| formula | system | theory | remark | ε(0/-1) − E_VBM, 4H-SiC [eV] | ε(0/-1) relative to the conduction band minimum of 4H-SiC, measured downward [eV] | (0/-1) charge transition level above the a-SiO₂ VBM [eV] | Ec − E(0/-1), amorphous SiO₂ [eV] |
|---|---|---|---|---|---|---|---|
| C vacancy near the SiO₂/4H-SiC interface on the polar faces (model 3) | distance 3.2 Å into the 4H-SiC layer from interface 2, 4H-SiC C-face (0001̄) / SiO₂, site with 4 bonds to Si | DFT-HSE06 | one site in one model; a metastable level; includes a wider rearrangement of the stack; the carrier is trapped on other atoms nearby; involves a charge that breaks a bond of the interface's own; this method missed its lab check | 2.96 | 0.17 | 5.64 | 1.83 |